First-principles data

OsAl (Pm-3m), Ar trapped at a vacancy of Al, Ar next to 7 Al and 4 Os, one Os atom moved from its own site to a site of Al | DFT (r2SCAN) | shortest Ar-Al distance 2.45 Å | shortest Ar-Os distance 2.83 Å | distance of Ar from the nearest ideal Os site (a vacated one) 0.46 Å